Computed values

- ordered Hf$_{0.5}$Zr$_{0.5}$O$_2$ (space group #7), point defect Co$_{Hf}$, polar o-phase, layer-ordered Hf/Zr (alternating (001) planes), q = -1, S = 2 state, quasi-C1 symmetry: PBEsol on HSE06 geometries net spin on all the Co atoms 2.92 electrons, net spin on all the Hf atoms 0.02 electrons, net spin on all the O atoms 1.02 electrons, net spin on all the Zr atoms 0.03 electrons
- gaseous Mg(OH)(dmap), name: (1-dimethylamino-2-propoxo)(hydroxo)magnesium: binary-encounter-Bethe (BEB) theory on G0W0 levels//ωB97X-D3(BJ) (remark: not checked against measurements) total electron-impact ionization cross section at 70 eV 23.0 Å², total electron-impact ionization cross section at 100 eV 22.6 Å², total electron-impact ionization cross section at 200 eV 18.1 Å², total electron-impact ionization cross section at 500 eV 10.7 Å², total electron-impact ionization cross section at 1000 eV 6.53 Å²
- a-HfO$_2$ (6.7 F/nm²), surface Hf atom (bonded to 3 O and 3 F, and to F of the adsorbate; 2.7 Å below the adsorbate-free surface's top heavy atom) beside intact adsorbed XeF2, adsorbed at an areal density of 0.84/nm²: r2SCAN ΔSCF on r2SCAN+rVV10 geometries (remark: its lab check passed, but had no case like this; one small patch, and a learned potential made the glass; the surface is metastable, as it has a lower form; at best metastable, as a reacted form is lower; less sure for a transition metal in a compound) core-level Hf 4f7/2 binding-energy shift (relative to the substrate's own line) 0.84 eV, initial-state part of the Hf 4f7/2 shift (relative to the substrate's own line) 0.64 eV, final-state (screening) part of the Hf 4f7/2 shift (relative to the substrate's own line) 0.20 eV
- SiF$_3$CH$_3$* dissociation into CH$_3$* and SiF$_3$* on Pt(111): r2SCAN+rVV10//rev-vdW-DF2 (remark: not checked against measurements) reaction energy (each species adsorbed separately) -1.01 eV
- atomic H adsorbed on Ir(211) precovered with 9.1 O per nm², 1.09 nm² cell: RPBE//rev-vdW-DF2 (remark: the same calculation in rev-vdW-DF2 missed its lab check on clean surfaces; the layer rearranges into a lower form than its reference; the search may have missed a lower arrangement of the layer) formation energy (against H2(g)) -0.23 eV, change in adsorption energy from the clean surface (positive if weaker) 0.41 eV
- fluorinated monoclinic ZrO2(001), with 7.5 bridging F per nm², C atom (in C3H9Si; bonded to 3 H and Si; C-Si 1.86 Å; one of 2 alike) of reacted SiMe3Cl (split into C3H9Si (on O) and Cl (on Zr)), coverage 0.93 per nm²: r2SCAN ΔSCF on r2SCAN+rVV10 geometries (remark: its lab check passed, but had no case like this; other products may be lower) core-level C 1s binding energy (from the vacuum level of the adsorbate-free surface, calibrated to one measured line) 289.17 eV
- the transition state of the gas-phase reaction Mo(MeCp)(CO)(NO) + Si(OH)3(Si(OH)3) → Mo(Si(OH)3)2(MeCp)(CO)(NO), singlet path; second reactant: a molecular model of an oxygen vacancy, which is an Si-Si bond; surface modeled: silica: ωB97X-D3(BJ) (remark: another of the model's groups binds in the highest saddle, which may lie too low) Si-Si distance (breaking bond) 2.39 Å, Si-Si Mayer bond order (breaking bond) 0.68, Mo-Si distance (shorter forming bond) 2.91 Å, Mo-Si Mayer bond order (shorter forming bond) 0.27, Mo-Si distance (longer forming bond) 2.95 Å, Mo-Si Mayer bond order (longer forming bond) 0.30
- ZrO$_2$:(Ba,Nb) in the polar Pca2₁ phase, on 6.25% and 12.5% of cation sites respectively, fully relaxed Zr$_{26}$Nb$_4$Ba$_2$O$_{64}$ supercell, one special quasi-random structure: r2SCAN+rVV10 (remark: not checked against measurements) lattice constant a 5.306 Å, lattice constant b 5.097 Å, lattice constant c 5.104 Å
- a-InGaO (In:Ga = 1:1), Ga atom (neighbours O at 1.81, 1.83, 1.85 and 1.87 Å; nearest metal Ga at 2.95 Å; 2.35 Å from the defect) at interstitial H (charge +1; as a hydroxyl; nearest metals Ga at 2.3 Å, Ga at 2.4 Å, Ga at 2.7 Å, Ga at 2.8 Å and In at 2.9 Å): LAK ΔSCF on r2SCAN geometries (remark: not checked against measurements; a learned potential made the glass; without the cell's charged background, about 0.2 eV higher per unit of positive charge) core-level Ga 2p binding-energy shift (relative to its element's mean in the defect-free film) 0.71 eV
- silicon carbodiimide nitride (Si$_2$CN$_4$) (space group #41), point defect Pt$_{C}$, Δμ$_i$ = 0 for all elements, relative to the elemental phases: DFT-HSE06 (remark: a hybrid suits this metal reservoir poorly; not checked against measurements) formation energy with Fermi level at valence band top (charge -3) 16.61 eV, formation energy with Fermi level at valence band top (charge -4) 22.02 eV
- Si–C bond-breaking reaction of Si(OH)$_3$-CH$_2$Si(OH)$_3$ (a cluster modeling SiC or SiCO) with HF$_2$⁻ in water, explicit solvation by 3 further H2O, 1 mol dm⁻³ etchant, by an associative mechanism: PBE0-D3(BJ)/SMD//B3LYP-D4 (remark: this method missed its lab check) Gibbs energy of the reactant complex relative to the separated reactants (25 °C) 0.7 kJ/mol, Gibbs energy of the first transition state relative to the separated reactants (Si-F forms, 25 °C) 54.4 kJ/mol, Gibbs energy of the intermediate relative to the separated reactants (adduct, 25 °C) 32.1 kJ/mol, Gibbs energy of the second transition state relative to the separated reactants (Si-C breaks and H transfer, 25 °C) 133.6 kJ/mol, Gibbs energy of the product complex relative to the separated reactants (25 °C) -91.1 kJ/mol
- the reaction Co(CH3N(CH3)CH2CHN(CH3)CH3)Cl2* → CoCl2* + CH3N(CH3)CH2CHN(CH3)CH3* on Si-terminated CoSi2(111): harmonic transition-state theory on r2SCAN+rVV10//rev-vdW-DF2 (remark: the same calculation in rev-vdW-DF2 missed its lab check on barriers) log10 of the backward rate constant in s⁻¹ (300 °C, per site at unit coverages) 7.0
- C-type yttrium(III) oxide, (V$_{O}$–Ge$_{Y}$) defect complex, ground-state configuration in each charge state: DFT-HSE06 (remark: not checked against measurements) slope of the formation energy with tensile biaxial strain in the (001) plane (charge +3, Fermi level at the valence band top, minimum over orientations) 54 meV/%, slope of the formation energy with tensile biaxial strain in the (001) plane (charge +3, Fermi level at the valence band top, maximum over orientations) 66 meV/%, slope of the formation energy with tensile strain under uniaxial stress along [110] (charge +3, Fermi level at the valence band top, minimum over orientations) -20 meV/%, slope of the formation energy with tensile strain under uniaxial stress along [110] (charge +3, Fermi level at the valence band top, maximum over orientations) 70 meV/%
- alpha-Al2O3 (space group R-3c), Ca on Al's site next to Y on Al's site, charge 0, spin 1/2, about C1 symmetry, nucleus: Al with 6 O at 1.85 to 1.98 Å, 1.87 Å from the atom with the most spin: DD-PBE0 on HSE06 geometries quadrupole coupling eQVzz/h of ²⁷Al -1.89 MHz, net spin on the atom (in its Voronoi cell) -0.007 electrons
- tungsten semicarbide (W$_2$C) (space group #162), vacancy-mediated migration of Ca, occupying the W lattice site, associated with a missing W atom: RPBE on r2SCAN geometries (remark: not checked against measurements) solute-vacancy binding energy (positive if they attract) 0.50 eV
- lone calcium atom on a free-standing one-layer 1H-MoTe$_2$ membrane with one missing Te atom in the top face: r2SCAN+rVV10 (remark: not checked against measurements; assumes that the spin changes freely) barrier to pass through the sheet from where it lands (from above) 3.98 eV, barrier to pass through the sheet from where it lands (from below) 2.07 eV
- amorphous In-Ga-Zn-O (In:Ga:Zn = 2:3:1), H atom (of a hydroxyl; nearest O at 0.972 and 2.17 Å; its O has Ga at 1.89 Å (which has 4 O), Ga at 1.92 Å (5 O)) at interstitial H (charge -1; as a hydroxyl; nearest metals Ga at 2.6 Å, Ga at 2.6 Å, Ga at 2.8 Å, Ga at 3.4 Å and Zn at 3.4 Å): HSE06 on r2SCAN geometries (remark: such values missed their lab check, which had only other elements; a learned potential made the glass; it may ionize in a larger cell; metals trap two of the electrons, and in HSE06 such forms are almost never as stable as charge +1) quadrupole coupling C_Q of ²H 0.275 MHz, field-gradient asymmetry η 0.07
- P42/nmc-phase HfO$_2$ whose cation sites are 6.25% Lu and whose O sites are 1.56% vacant, the vacancies compensating the dopant, ε$_{xx}$ = ε$_{yy}$ = +2% referred to the polar phase's (111) plane, this phase's own lowest-energy orientation, one SQS realization, Hf$_{30}$Lu$_2$O$_{63}$: DFT-r2SCAN (remark: the same calculation in r2SCAN+rVV10 missed its lab check; the tetragonal cell is distorted, and is tetragonal only on average) energy relative to the polar Pca21 film 19.3 meV per formula unit
- Si(SiH$_3$)(OH)$_2$-H + H2O (aqueous Si–H cleavage, NH$_3$-assisted, Si cluster model), associative alternative to the lowest reaction path identified, at 1 M etchant with 3 more explicit waters: PBE0-D3(BJ)/SMD//B3LYP-D4 (remark: this method missed its lab check) Gibbs energy barrier at 25 °C (largest rise from the reactants or any minimum reached first) 61.1 kJ/mol
- one Si atom on freestanding h-BN monolayer with a 4-atom nanopore (one B and its 3 nearest neighbours missing): RPBE-D3(0) on r2SCAN+rVV10 geometries (remark: r2SCAN+rVV10 missed the one such barrier measured; bonds of the sheet break open; only between two bound sites, not for getting free; leaving the opening costs more; partly strain, at r2SCAN+rVV10's lattice constant) barrier to pass through the sheet from where it lands 1.52 eV
- alpha-germanium, (V$_{Ge}$–As$_{Ge}$) defect complex, ground-state configuration in each charge state: DFT-HSE06 change in formation energy at a hydrostatic volume change of -1.5% (charge 0) -126 meV, change in formation energy at a hydrostatic volume change of +1.5% (charge 0) 103 meV, change in formation energy at -2% biaxial strain in the (001) plane in the most favourable orientation (charge 0) -448 meV, change in formation energy at +2% biaxial strain in the (001) plane in the most favourable orientation (charge 0) 56 meV, change in formation energy at -1% strain under uniaxial stress along [110] in the most favourable orientation (charge 0) -180 meV, change in formation energy at +1% strain under uniaxial stress along [110] in the most favourable orientation (charge 0) -9 meV
- a-InGaO (In:Ga = 1:2), O atom (bonded to 3 Ga; 2.85 Å from the defect) at an O vacancy holding one H (charge +1; as H on metal; the missing O was bonded to 1 In and 2 Ga; nearest metals Ga at 1.7 Å, In at 2.2 Å, Ga at 2.4 Å, In at 3.2 Å and Ga at 3.6 Å): DFT-r2SCAN (remark: such values missed their lab check; a learned potential made the glass) quadrupole coupling C_Q of ¹⁷O 4.52 MHz, field-gradient asymmetry η 0.71
- CH$_3$C(CH)OH* → CH$_3$C(CH)O* + H* on Al/Ru-terminated RuAl(110): r2SCAN+rVV10//rev-vdW-DF2 (remark: not checked against measurements; the slab's lower magnetic state isn't used) reaction energy (each species adsorbed separately) -1.03 eV
- free-standing wurtzite (P6_3mc) ZnO(0001) slab with 6 cation layers, 2×2 lateral cell of 36 Å², positive face decorated with OH⁻ and negative face with H⁺, 4 per face per cell: r2SCAN+rVV10 (remark: not checked against measurements; without spin, though a triplet is lower in r2SCAN+rVV10) change from the bulk in the spacing between cation layers 1 and 2 (counted from the polarization's positive face) 8.8 %, change from the bulk in the spacing between cation layers 2 and 3 (counted from the polarization's positive face) 1.9 %, change from the bulk in the spacing between cation layers 3 and 4 (counted from the polarization's positive face) 0.4 %, change from the bulk in the spacing between cation layers 4 and 5 (counted from the polarization's positive face) 0.3 %, change from the bulk in the spacing between cation layers 5 and 6 (counted from the polarization's positive face) 0.1 %